Relaxed structures from a DFT study of P on C's site at the C core of the basal 90° Shockley partial in SiC (P63mc)

They can include metastable forms and reference structures, such as a clean host or a free molecule. Learned potentials proposed many of the starting structures, and made any amorphous part.

The defect in the dipole's cell (C447PSi448, charge +1), relaxed in r2SCAN:
896
Lattice="19.5304 -20.1947 -1.4829 17.7455 20.1947 1.5496 0 0 12.3107" pbc="T T T"
C 6.992 -2.991 -0.07
Si 5.313 -2.259 -0.092
C 19.102 -17.97 -0.034
Si 20.897 -17.344 -0.033
C 20.983 -15.451 -0.009
C 15.69 -15.425 -0.015
Si 17.463 -14.802 -0.009
Si 22.774 -14.825 -0.002
C 17.5 -12.908 0.013
C 22.815 -12.921 0.024
Si 15.738 -12.278 0.014
Si 21.041 -12.286 0.021
Si 26.388 -12.309 0.047
C 10.429 -10.418 0.023
C 15.737 -10.398 0.032
C 21.053 -10.391 0.04
Si 13.965 -9.784 0.033
Si 19.273 -9.76 0.041
Si 24.619 -9.745 0.05
C 8.646 -7.956 0.005
Si 10.42 -7.368 0.038
C 31.811 -5.315 0.027
Si 6.922 -4.866 -0.026
Si 28.178 -4.574 0.036
C 33.733 -2.81 -0.008
C 28.168 -2.601 0.001
Si 31.965 -2.148 -0.024
C 26.399 -10.394 0.053
C 13.943 -7.904 0.051
C 19.251 -7.863 0.06
C 24.615 -7.83 0.065
C 29.972 -7.822 0.051
Si 15.699 -7.262 0.059
Si 21.023 -7.231 0.066
Si 26.399 -7.175 0.066
C 10.412 -5.516 0.063
C 15.646 -5.376 0.084
C 20.969 -5.339 0.087
C 26.383 -5.255 0.081
Si 12.138 -4.827 0.083
Si 17.396 -4.729 0.09
Si 22.739 -4.693 0.095
C 12.078 -2.934 0.128
C 17.281 -2.836 0.114
C 22.622 -2.799 0.125
Si 15.491 -2.221 0.125
Si 20.796 -2.187 0.119
Si 26.226 -2.075 0.132
C 20.58 -0.304 0.138
Si 18.777 0.324 0.128
Si 10.316 -2.413 0.16
C 15.277 -0.333 0.157
Si 13.472 0.285 0.214
Si 24.05 0.369 0.195
C 25.843 -0.22 0.301
C 9.892 -0.578 0.505
C 8.3 -0.555 1.115
C 29.62 -0.194 1.302
Si 7.88 -2.396 1.449
C 2.916 -0.319 1.42
Si 4.732 0.295 1.383
Si 31.409 0.386 1.424
C 4.931 2.185 1.437
Si 6.768 2.776 1.449
Si 18.242 -17.332 1.507
C 23.655 -15.469 1.534
C 18.328 -15.441 1.527
Si 14.833 -14.778 1.527
Si 20.109 -14.811 1.533
C 14.858 -12.895 1.549
Si 7.764 -7.359 1.539
C 7.776 -5.501 1.522
C 4.426 -2.879 1.455
C 30.997 -2.758 1.529
Si 2.701 -2.215 1.455
Si 34.665 -2.184 1.525
Si 29.207 -2.05 1.5
C 34.876 -0.291 1.488
Si 36.677 0.334 1.502
C 31.586 2.275 1.497
Si 33.359 2.882 1.511
Si 28.167 3.02 1.524
C 6.818 4.681 1.498
C 28.18 4.868 1.54
Si 29.949 5.449 1.538
Si 10.43 10.443 1.544
C 15.798 12.311 1.53
C 21.096 12.281 1.534
Si 17.581 12.932 1.528
Si 22.866 12.88 1.536
Si 12.24 12.978 1.528
C 17.64 14.825 1.506
C 22.9 14.758 1.513
Si 14.096 15.487 1.503
Si 19.429 15.45 1.502
C 19.549 17.348 1.471
Si 17.804 17.995 1.471
C 20.152 -12.913 1.556
C 25.488 -12.943 1.579
Si 13.093 -12.275 1.55
Si 18.384 -12.283 1.556
Si 23.711 -12.292 1.569
C 13.089 -10.408 1.567
C 18.39 -10.394 1.575
C 23.725 -10.388 1.584
Si 11.314 -9.813 1.565
Si 16.615 -9.766 1.575
Si 21.942 -9.754 1.584
Si 27.291 -9.743 1.595
C 11.303 -7.949 1.576
C 16.59 -7.876 1.595
C 21.928 -7.85 1.602
C 27.295 -7.817 1.602
Si 13.055 -7.303 1.591
Si 18.354 -7.244 1.602
Si 23.707 -7.208 1.607
Si 29.078 -7.167 1.59
C 13.019 -5.425 1.616
C 18.296 -5.356 1.624
C 23.665 -5.31 1.627
C 29.091 -5.234 1.577
Si 9.537 -4.926 1.601
Si 14.755 -4.755 1.627
Si 20.056 -4.714 1.631
Si 30.922 -4.658 1.563
Si 25.446 -4.644 1.631
C 15.946 2.204 1.65
C 21.252 2.229 1.645
C 26.431 2.389 1.638
Si 12.311 2.777 1.649
Si 17.71 2.84 1.64
Si 22.99 2.876 1.645
C 12.239 4.676 1.603
C 17.618 4.728 1.611
C 22.923 4.76 1.61
Si 8.623 5.299 1.564
Si 14.025 5.338 1.603
Si 19.384 5.366 1.607
Si 24.665 5.429 1.596
C 8.636 7.225 1.556
C 13.993 7.243 1.578
C 19.341 7.258 1.583
C 24.643 7.299 1.577
C 29.955 7.319 1.558
Si 12.206 7.871 1.57
Si 17.561 7.882 1.578
Si 22.869 7.892 1.579
Si 28.18 7.918 1.562
C 12.207 9.782 1.55
C 17.55 9.772 1.557
C 22.855 9.764 1.563
Si 15.777 10.41 1.551
Si 21.087 10.394 1.556
Si 26.397 10.374 1.565
C 9.549 -3.093 1.663
C 14.652 -2.859 1.659
C 19.937 -2.821 1.655
C 25.352 -2.745 1.668
Si 12.871 -2.262 1.679
Si 18.132 -2.202 1.655
Si 23.489 -2.157 1.669
C 17.93 -0.316 1.671
C 23.221 -0.279 1.72
Si 16.125 0.312 1.686
Si 21.424 0.338 1.681
C 10.513 2.087 1.654
C 12.585 -0.375 1.764
Si 10.711 0.188 1.931
Si 26.624 0.544 1.883
Si 7.481 0.209 2.764
Si 28.832 0.548 2.806
C 5.612 -0.361 2.883
C 19.101 -17.969 3.043
Si 20.896 -17.343 3.044
Si 6.928 -4.859 3.046
C 7.004 -2.982 2.997
Si 5.323 -2.256 2.979
C 32.235 -0.262 2.976
Si 2.061 0.322 2.965
Si 34.032 0.35 3.022
C 7.683 2.107 2.974
C 2.237 2.213 2.985
C 34.204 2.24 3.048
C 29.009 2.395 3.042
Si 4.049 2.83 2.983
Si 30.767 2.943 3.044
Si 5.926 5.338 3.038
C 14.973 14.842 3.045
C 20.283 14.806 3.046
Si 22.061 15.417 3.044
Si 16.774 15.466 3.041
C 16.891 17.363 3.015
C 20.983 -15.45 3.068
C 15.69 -15.425 3.063
Si 17.462 -14.802 3.069
Si 22.774 -14.824 3.076
C 17.5 -12.908 3.091
C 22.815 -12.92 3.102
Si 15.737 -12.278 3.091
Si 21.041 -12.285 3.099
Si 26.388 -12.309 3.124
C 10.429 -10.419 3.1
C 15.737 -10.397 3.11
C 21.053 -10.391 3.118
C 26.399 -10.394 3.13
Si 13.965 -9.783 3.109
Si 19.273 -9.76 3.118
Si 24.619 -9.745 3.128
C 8.648 -7.956 3.082
C 13.943 -7.902 3.126
C 19.251 -7.864 3.137
C 24.615 -7.829 3.143
C 29.972 -7.822 3.129
Si 10.42 -7.365 3.113
Si 15.699 -7.261 3.136
Si 21.024 -7.231 3.144
Si 26.399 -7.175 3.144
C 10.412 -5.512 3.135
C 31.81 -5.315 3.105
Si 28.178 -4.574 3.114
C 33.733 -2.81 3.07
C 28.168 -2.601 3.079
Si 31.964 -2.148 3.054
Si 9.541 2.702 3.139
C 9.528 4.632 3.118
C 14.939 4.713 3.148
C 25.546 4.831 3.135
C 30.813 4.816 3.071
Si 11.322 5.304 3.132
Si 16.715 5.357 3.144
Si 22.033 5.381 3.145
Si 27.301 5.464 3.09
C 11.311 7.225 3.11
C 16.673 7.254 3.12
C 21.997 7.267 3.121
C 27.295 7.325 3.099
Si 9.531 7.873 3.095
Si 14.887 7.877 3.114
Si 20.221 7.883 3.118
Si 25.52 7.909 3.112
C 9.537 9.793 3.083
C 14.882 9.775 3.093
C 20.207 9.767 3.098
C 25.51 9.77 3.105
Si 13.105 10.421 3.086
Si 18.438 10.404 3.092
Si 23.736 10.381 3.099
C 13.125 12.331 3.069
C 18.455 12.3 3.07
C 23.737 12.256 3.079
Si 14.918 12.947 3.065
Si 20.23 12.916 3.069
C 15.646 -5.375 3.161
C 20.969 -5.339 3.165
C 26.383 -5.255 3.159
Si 12.139 -4.824 3.159
Si 17.395 -4.729 3.167
Si 22.739 -4.693 3.173
C 12.081 -2.934 3.206
C 17.28 -2.835 3.191
C 22.622 -2.799 3.203
Si 10.317 -2.416 3.229
Si 15.488 -2.219 3.199
Si 20.798 -2.187 3.197
Si 26.226 -2.075 3.21
C 15.264 -0.332 3.228
C 20.582 -0.304 3.216
Si 18.781 0.324 3.206
C 13.252 2.173 3.197
C 18.611 2.216 3.182
C 23.868 2.26 3.19
Si 15.029 2.824 3.182
Si 20.363 2.852 3.179
Si 25.571 2.969 3.175
C 20.278 4.738 3.15
Si 13.442 0.283 3.273
Si 24.049 0.369 3.273
C 25.842 -0.22 3.379
C 9.887 -0.582 3.536
C 8.303 -0.562 4.189
C 29.62 -0.194 4.38
Si 4.752 0.293 4.449
C 4.431 -2.877 4.528
Si 7.883 -2.398 4.521
Si 2.705 -2.215 4.53
C 2.926 -0.319 4.493
Si 31.409 0.387 4.502
C 4.937 2.184 4.512
Si 6.774 2.771 4.521
C 19.547 17.348 4.55
Si 17.803 17.996 4.549
C 18 19.892 4.524
Si 18.242 -17.332 4.585
C 23.657 -15.47 4.611
C 18.328 -15.441 4.605
Si 14.833 -14.778 4.605
Si 20.109 -14.811 4.611
C 14.858 -12.895 4.626
C 20.152 -12.913 4.634
Si 13.093 -12.276 4.627
Si 18.383 -12.283 4.634
Si 23.712 -12.293 4.646
C 13.089 -10.409 4.644
Si 11.315 -9.814 4.64
C 11.304 -7.952 4.649
Si 7.764 -7.359 4.614
C 7.776 -5.5 4.597
Si 30.922 -4.658 4.641
C 30.997 -2.758 4.607
Si 34.664 -2.184 4.602
Si 29.207 -2.05 4.577
C 34.875 -0.291 4.566
Si 36.675 0.334 4.578
C 31.586 2.275 4.575
Si 33.359 2.882 4.589
Si 28.167 3.02 4.602
C 6.82 4.678 4.574
C 28.179 4.868 4.618
Si 8.624 5.3 4.636
Si 29.949 5.449 4.615
C 8.636 7.226 4.632
C 29.955 7.318 4.636
Si 12.207 7.872 4.646
Si 28.18 7.917 4.639
C 12.207 9.782 4.628
C 17.55 9.772 4.634
C 22.855 9.764 4.64
Si 10.43 10.443 4.621
Si 15.777 10.411 4.628
Si 21.088 10.395 4.634
Si 26.397 10.374 4.643
C 15.798 12.312 4.607
C 21.097 12.282 4.612
Si 17.581 12.932 4.605
Si 22.868 12.882 4.613
Si 12.24 12.978 4.606
C 17.64 14.825 4.583
C 22.904 14.761 4.59
Si 14.096 15.487 4.58
Si 19.428 15.45 4.579
C 25.489 -12.944 4.656
C 18.39 -10.394 4.653
C 23.726 -10.388 4.662
Si 16.615 -9.766 4.653
Si 21.942 -9.754 4.661
Si 27.291 -9.743 4.673
C 16.589 -7.876 4.672
C 21.928 -7.85 4.68
C 27.295 -7.817 4.679
Si 13.056 -7.304 4.666
Si 18.354 -7.244 4.679
Si 23.707 -7.209 4.685
Si 29.078 -7.167 4.667
C 13.02 -5.427 4.692
C 18.296 -5.355 4.701
C 23.665 -5.31 4.705
C 29.091 -5.234 4.654
Si 9.539 -4.928 4.673
Si 14.755 -4.755 4.703
Si 20.056 -4.714 4.708
Si 25.446 -4.644 4.709
C 9.553 -3.094 4.737
C 14.653 -2.859 4.735
C 19.937 -2.821 4.732
C 25.352 -2.745 4.746
Si 18.132 -2.202 4.731
Si 23.489 -2.157 4.747
C 17.929 -0.316 4.745
C 10.514 2.089 4.719
C 15.946 2.205 4.724
C 21.252 2.229 4.724
C 26.431 2.389 4.716
Si 12.312 2.779 4.719
Si 17.71 2.841 4.716
Si 22.99 2.876 4.723
C 12.24 4.678 4.68
C 17.619 4.728 4.688
C 22.923 4.76 4.688
Si 14.026 5.339 4.679
Si 19.384 5.366 4.684
Si 24.665 5.429 4.673
C 13.994 7.244 4.656
C 19.341 7.258 4.66
C 24.643 7.299 4.654
Si 17.561 7.882 4.655
Si 22.87 7.892 4.656
Si 12.873 -2.262 4.752
C 12.584 -0.374 4.837
C 23.221 -0.279 4.799
Si 16.123 0.312 4.754
Si 21.423 0.338 4.76
Si 10.711 0.19 4.947
Si 26.624 0.544 4.961
Si 7.49 0.206 5.838
Si 28.832 0.548 5.883
C 5.618 -0.361 5.96
Si 2.06 0.322 6.035
C 19.102 -17.97 6.121
Si 20.897 -17.344 6.121
C 20.984 -15.451 6.146
C 15.689 -15.425 6.14
Si 17.462 -14.802 6.147
Si 6.926 -4.863 6.119
C 7.003 -2.987 6.07
C 33.733 -2.81 6.148
Si 5.324 -2.257 6.053
Si 31.964 -2.149 6.132
C 32.235 -0.262 6.054
Si 34.032 0.35 6.1
C 7.691 2.106 6.051
C 2.238 2.213 6.061
C 34.204 2.24 6.126
C 29.009 2.395 6.119
Si 4.05 2.83 6.056
Si 30.767 2.943 6.122
C 30.813 4.816 6.149
Si 5.928 5.337 6.113
C 13.125 12.331 6.147
C 18.455 12.3 6.147
Si 14.918 12.947 6.143
Si 20.23 12.916 6.146
C 14.972 14.842 6.123
C 20.284 14.806 6.123
Si 22.063 15.418 6.119
Si 16.773 15.466 6.118
C 16.89 17.363 6.093
Si 22.774 -14.825 6.153
C 17.5 -12.908 6.168
C 22.815 -12.921 6.179
Si 15.738 -12.278 6.169
Si 21.042 -12.286 6.177
Si 26.389 -12.311 6.202
C 10.429 -10.419 6.177
C 15.738 -10.398 6.187
C 21.053 -10.391 6.196
C 26.4 -10.395 6.208
Si 13.965 -9.784 6.186
Si 19.273 -9.76 6.196
Si 24.619 -9.746 6.205
C 8.647 -7.958 6.159
C 13.943 -7.904 6.202
C 19.251 -7.864 6.215
C 24.616 -7.83 6.221
C 29.972 -7.822 6.207
Si 10.422 -7.374 6.186
Si 15.699 -7.262 6.213
Si 21.023 -7.231 6.222
Si 26.399 -7.175 6.222
C 10.416 -5.526 6.204
C 15.646 -5.376 6.237
C 20.969 -5.339 6.243
C 26.383 -5.255 6.236
C 31.81 -5.315 6.182
Si 12.141 -4.83 6.233
Si 17.396 -4.729 6.244
Si 28.178 -4.574 6.192
C 28.168 -2.601 6.156
Si 9.546 2.723 6.196
C 9.529 4.642 6.189
C 14.942 4.717 6.225
C 20.278 4.738 6.228
C 25.546 4.831 6.213
Si 11.325 5.311 6.206
Si 16.717 5.359 6.221
Si 22.033 5.381 6.222
Si 27.302 5.464 6.168
C 11.313 7.228 6.187
C 16.674 7.255 6.197
C 21.996 7.266 6.199
C 27.295 7.325 6.176
Si 9.531 7.872 6.172
Si 14.889 7.88 6.191
Si 20.221 7.883 6.196
Si 25.52 7.908 6.189
C 9.537 9.792 6.161
C 14.883 9.776 6.17
C 20.207 9.767 6.176
C 25.51 9.77 6.182
Si 13.105 10.421 6.164
Si 18.438 10.404 6.169
Si 23.736 10.381 6.176
C 23.737 12.256 6.157
Si 22.739 -4.693 6.251
C 12.084 -2.938 6.28
C 17.281 -2.835 6.268
C 22.622 -2.799 6.281
Si 10.323 -2.42 6.293
Si 15.491 -2.22 6.274
Si 20.796 -2.187 6.274
Si 26.226 -2.075 6.288
C 15.273 -0.332 6.3
C 20.579 -0.304 6.294
Si 13.466 0.29 6.329
Si 18.777 0.324 6.283
C 13.259 2.18 6.269
C 18.609 2.216 6.26
C 23.868 2.26 6.268
Si 15.035 2.828 6.256
Si 20.362 2.852 6.257
Si 25.571 2.969 6.252
Si 24.049 0.369 6.351
C 25.843 -0.22 6.457
C 9.894 -0.582 6.588
C 8.311 -0.574 7.276
C 29.62 -0.194 7.457
Si 4.73 0.295 7.513
C 4.428 -2.88 7.602
Si 7.882 -2.412 7.591
Si 2.702 -2.216 7.605
C 2.915 -0.319 7.564
C 34.876 -0.291 7.643
Si 31.409 0.387 7.579
C 4.935 2.184 7.586
Si 6.774 2.774 7.592
C 19.548 17.348 7.625
Si 17.803 17.995 7.625
C 17.999 19.892 7.598
Si 18.243 -17.333 7.662
C 23.657 -15.471 7.688
C 18.329 -15.441 7.683
Si 14.833 -14.778 7.683
Si 20.109 -14.812 7.688
C 14.858 -12.895 7.704
C 20.152 -12.913 7.711
C 25.489 -12.945 7.733
Si 13.093 -12.275 7.705
Si 18.384 -12.283 7.711
Si 23.712 -12.293 7.724
C 13.089 -10.407 7.722
C 18.389 -10.394 7.73
C 23.726 -10.389 7.74
Si 11.314 -9.813 7.72
Si 16.615 -9.767 7.731
Si 21.943 -9.754 7.739
C 11.302 -7.949 7.73
C 16.589 -7.876 7.75
Si 7.76 -7.367 7.691
Si 13.057 -7.31 7.742
Si 29.078 -7.168 7.745
C 7.769 -5.512 7.673
C 29.091 -5.234 7.732
Si 9.533 -4.965 7.733
Si 30.922 -4.658 7.718
C 30.997 -2.758 7.684
Si 34.665 -2.184 7.68
Si 29.207 -2.05 7.655
Si 36.677 0.334 7.655
C 31.586 2.275 7.653
Si 33.359 2.882 7.666
Si 28.167 3.02 7.68
C 6.822 4.677 7.651
C 28.18 4.868 7.695
Si 8.627 5.294 7.715
Si 29.949 5.449 7.693
C 8.638 7.222 7.711
C 13.997 7.249 7.734
C 19.341 7.258 7.738
C 24.643 7.299 7.732
C 29.955 7.319 7.713
Si 12.207 7.872 7.724
Si 17.562 7.883 7.733
Si 22.869 7.891 7.734
Si 28.181 7.917 7.717
C 12.207 9.782 7.706
C 17.55 9.773 7.712
C 22.855 9.763 7.717
Si 10.43 10.443 7.699
Si 15.777 10.411 7.706
Si 21.087 10.394 7.711
Si 26.397 10.372 7.719
C 15.798 12.312 7.685
C 21.096 12.281 7.689
Si 17.582 12.932 7.682
Si 22.867 12.881 7.69
Si 12.24 12.978 7.683
C 17.64 14.825 7.661
C 22.903 14.759 7.666
Si 14.096 15.487 7.658
Si 19.429 15.45 7.656
Si 27.291 -9.744 7.75
C 21.928 -7.851 7.757
C 27.295 -7.817 7.757
Si 18.354 -7.244 7.757
Si 23.707 -7.209 7.763
C 13.024 -5.434 7.766
C 18.296 -5.355 7.78
C 23.665 -5.31 7.783
Si 14.758 -4.756 7.78
Si 20.056 -4.714 7.786
Si 25.445 -4.644 7.786
C 9.544 -3.139 7.777
C 14.656 -2.858 7.811
C 19.936 -2.821 7.81
C 25.351 -2.745 7.824
Si 12.878 -2.265 7.82
Si 18.13 -2.202 7.81
Si 23.488 -2.157 7.824
C 17.925 -0.315 7.824
Si 16.118 0.313 7.835
Si 21.423 0.338 7.837
C 10.539 2.143 7.765
C 15.943 2.205 7.803
C 21.251 2.229 7.801
C 26.431 2.389 7.793
Si 12.334 2.811 7.79
Si 17.709 2.84 7.794
Si 22.99 2.876 7.8
C 12.25 4.696 7.756
C 17.618 4.728 7.766
C 22.922 4.76 7.765
Si 14.033 5.348 7.757
Si 19.384 5.366 7.762
Si 24.665 5.429 7.751
C 12.616 -0.365 7.896
C 23.221 -0.279 7.876
Si 10.823 0.291 7.864
Si 26.624 0.544 8.038
Si 7.396 0.22 8.912
C 5.571 -0.364 9.025
Si 28.832 0.548 8.961
C 7.003 -2.987 9.145
Si 5.315 -2.262 9.128
C 32.235 -0.262 9.132
Si 2.062 0.321 9.115
C 7.682 2.101 9.127
C 2.239 2.212 9.139
Si 4.05 2.828 9.134
C 19.102 -17.97 9.198
Si 20.898 -17.345 9.2
C 20.984 -15.451 9.223
C 15.69 -15.425 9.218
Si 17.463 -14.802 9.225
Si 22.775 -14.825 9.231
C 17.5 -12.908 9.246
Si 15.737 -12.278 9.247
C 8.646 -7.956 9.238
Si 6.926 -4.867 9.197
C 33.733 -2.81 9.225
C 28.168 -2.601 9.234
Si 31.965 -2.149 9.21
Si 34.032 0.35 9.177
C 34.205 2.24 9.203
C 29.009 2.395 9.197
Si 30.767 2.943 9.199
C 30.813 4.816 9.227
Si 5.928 5.336 9.191
Si 27.301 5.464 9.245
Si 9.531 7.872 9.25
C 9.537 9.792 9.239
C 14.883 9.777 9.249
Si 13.106 10.421 9.242
Si 18.438 10.404 9.247
C 13.125 12.331 9.225
C 18.455 12.3 9.225
C 23.734 12.252 9.234
Si 14.918 12.947 9.221
Si 20.23 12.916 9.223
C 14.973 14.842 9.2
C 20.284 14.806 9.2
Si 22.062 15.417 9.195
Si 16.774 15.466 9.196
C 16.891 17.363 9.17
C 22.815 -12.921 9.256
Si 21.042 -12.286 9.254
Si 26.389 -12.311 9.28
C 10.429 -10.418 9.256
C 15.737 -10.398 9.265
C 21.053 -10.391 9.273
C 26.4 -10.395 9.285
Si 13.965 -9.784 9.265
Si 19.273 -9.761 9.274
Si 24.619 -9.746 9.283
C 13.942 -7.903 9.283
C 19.251 -7.864 9.293
C 24.616 -7.83 9.298
C 29.972 -7.823 9.285
Si 10.42 -7.368 9.27
Si 15.698 -7.262 9.292
Si 21.023 -7.231 9.299
Si 26.399 -7.175 9.3
C 10.411 -5.509 9.292
C 15.645 -5.375 9.316
C 20.969 -5.339 9.321
C 26.383 -5.255 9.314
C 31.811 -5.315 9.26
Si 12.159 -4.853 9.313
Si 17.395 -4.728 9.323
Si 22.739 -4.693 9.328
Si 28.178 -4.574 9.269
C 17.278 -2.834 9.347
Si 10.336 -2.622 9.343
C 18.609 2.216 9.338
C 23.868 2.26 9.346
Si 9.556 2.697 9.286
Si 15.032 2.828 9.337
Si 20.362 2.852 9.335
Si 25.571 2.969 9.33
C 9.533 4.625 9.273
C 14.941 4.717 9.303
C 20.278 4.738 9.306
C 25.546 4.831 9.291
Si 11.327 5.309 9.287
Si 16.717 5.359 9.3
Si 22.033 5.381 9.3
C 11.312 7.226 9.265
C 16.674 7.255 9.275
C 21.996 7.266 9.277
C 27.295 7.325 9.254
Si 14.89 7.881 9.27
Si 20.221 7.883 9.274
Si 25.52 7.908 9.267
C 20.207 9.767 9.253
C 25.51 9.77 9.261
Si 23.735 10.379 9.254
C 12.112 -2.961 9.357
C 22.621 -2.799 9.358
Si 15.486 -2.219 9.356
Si 20.796 -2.187 9.352
Si 26.226 -2.075 9.365
C 15.259 -0.331 9.384
C 20.579 -0.303 9.371
Si 13.445 0.298 9.428
Si 18.777 0.324 9.361
Si 24.049 0.369 9.429
C 13.249 2.185 9.351
C 25.842 -0.22 9.534
P 9.797 -0.525 9.69
C 8.108 -0.557 10.416
C 29.62 -0.194 10.535
C 2.917 -0.32 10.648
Si 4.732 0.293 10.609
Si 18.243 -17.333 10.74
C 4.43 -2.877 10.684
Si 7.846 -2.426 10.691
Si 2.703 -2.216 10.685
Si 29.207 -2.05 10.733
C 34.876 -0.291 10.721
Si 36.678 0.333 10.734
Si 31.41 0.387 10.657
C 4.935 2.182 10.666
C 31.586 2.275 10.73
Si 6.771 2.774 10.678
Si 33.359 2.882 10.744
C 6.821 4.678 10.729
C 17.641 14.825 10.739
C 22.902 14.76 10.744
Si 14.096 15.487 10.736
Si 19.429 15.45 10.734
C 19.549 17.348 10.703
Si 17.804 17.995 10.703
C 18 19.891 10.677
C 23.657 -15.471 10.766
C 18.329 -15.441 10.76
Si 14.833 -14.777 10.76
Si 20.109 -14.812 10.766
C 14.858 -12.894 10.782
C 20.152 -12.913 10.789
C 25.489 -12.944 10.811
Si 13.093 -12.275 10.783
Si 18.384 -12.283 10.789
Si 23.712 -12.293 10.801
C 13.089 -10.407 10.8
C 18.389 -10.394 10.808
C 23.726 -10.389 10.817
Si 11.314 -9.813 10.798
Si 16.615 -9.767 10.808
Si 21.942 -9.754 10.817
Si 27.291 -9.744 10.828
C 11.302 -7.949 10.809
C 16.589 -7.875 10.828
C 21.928 -7.85 10.835
C 27.295 -7.817 10.835
Si 7.761 -7.363 10.771
Si 13.057 -7.309 10.826
Si 18.354 -7.244 10.835
Si 23.707 -7.209 10.84
Si 29.078 -7.168 10.823
C 7.768 -5.504 10.755
C 29.091 -5.234 10.81
Si 9.529 -4.946 10.845
Si 30.922 -4.658 10.796
C 30.997 -2.758 10.762
Si 34.665 -2.185 10.758
Si 28.167 3.02 10.757
C 12.246 4.689 10.837
C 17.618 4.728 10.844
C 22.922 4.76 10.843
C 28.18 4.868 10.773
Si 8.626 5.292 10.794
Si 14.031 5.345 10.836
Si 19.384 5.366 10.84
Si 24.665 5.429 10.829
Si 29.949 5.449 10.771
C 8.637 7.221 10.787
C 13.996 7.247 10.811
C 19.341 7.258 10.816
C 24.643 7.299 10.81
C 29.955 7.319 10.791
Si 12.207 7.871 10.803
Si 17.561 7.882 10.811
Si 22.869 7.891 10.812
Si 28.18 7.917 10.795
C 12.207 9.782 10.784
C 17.55 9.773 10.79
C 22.855 9.763 10.796
Si 10.43 10.443 10.777
Si 15.777 10.411 10.784
Si 21.087 10.394 10.789
Si 26.397 10.373 10.798
C 15.798 12.312 10.763
C 21.096 12.282 10.767
Si 17.582 12.932 10.76
Si 22.866 12.88 10.768
Si 12.24 12.978 10.761
C 13.023 -5.433 10.855
C 18.296 -5.355 10.857
C 23.665 -5.31 10.861
Si 14.757 -4.756 10.862
Si 20.056 -4.714 10.864
Si 25.445 -4.644 10.864
C 9.533 -3.105 10.904
C 14.654 -2.859 10.894
C 19.936 -2.821 10.888
C 25.351 -2.745 10.901
Si 12.875 -2.267 10.918
Si 18.131 -2.202 10.888
Si 23.488 -2.157 10.902
C 17.925 -0.316 10.901
Si 16.119 0.312 10.914
Si 21.423 0.338 10.914
C 10.532 2.124 10.907
C 15.943 2.205 10.882
C 21.251 2.229 10.879
C 26.431 2.389 10.871
Si 12.328 2.8 10.884
Si 17.709 2.84 10.872
Si 22.99 2.876 10.878
C 12.619 -0.371 11.012
C 23.221 -0.279 10.954
Si 26.624 0.544 11.116
Si 10.828 0.282 11.331
Si 7.416 0.219 12.038
Si 28.832 0.548 12.038
C 5.582 -0.36 12.133
C 32.235 -0.262 12.21
Si 2.061 0.321 12.197
C 7.675 2.109 12.211
C 2.238 2.212 12.217
Si 4.05 2.829 12.215
C 16.891 17.363 12.248
Si 34.033 0.35 12.255
C 34.205 2.24 12.281
C 29.009 2.395 12.275
Si 30.767 2.943 12.277
C 30.813 4.816 12.304
Si 5.928 5.337 12.27
Si 27.301 5.464 12.323
C 11.312 7.225 12.344
C 27.295 7.325 12.332
Si 9.531 7.871 12.328
Si 14.888 7.879 12.348
Si 25.52 7.909 12.345
C 9.537 9.791 12.316
C 14.883 9.776 12.326
C 20.207 9.767 12.331
C 25.51 9.77 12.338
Si 13.105 10.421 12.32
Si 18.438 10.404 12.325
Si 23.735 10.38 12.332
C 13.125 12.331 12.303
C 18.455 12.3 12.303
C 23.734 12.254 12.312
Si 14.918 12.947 12.299
Si 20.23 12.916 12.302
C 14.973 14.842 12.278
C 20.284 14.806 12.278
Si 22.062 15.417 12.276
Si 16.774 15.466 12.274
C 13.256 2.175 12.434
C 18.609 2.216 12.415
C 23.868 2.26 12.423
Si 9.536 2.715 12.388
Si 15.033 2.826 12.418
Si 20.362 2.852 12.412
Si 25.571 2.969 12.408
C 9.525 4.637 12.356
C 14.94 4.715 12.381
C 20.278 4.738 12.384
C 25.546 4.831 12.368
Si 11.323 5.307 12.368
Si 16.716 5.358 12.378
Si 22.033 5.381 12.378
C 16.673 7.255 12.353
C 21.996 7.266 12.355
Si 20.221 7.883 12.352
C 18 19.891 13.755
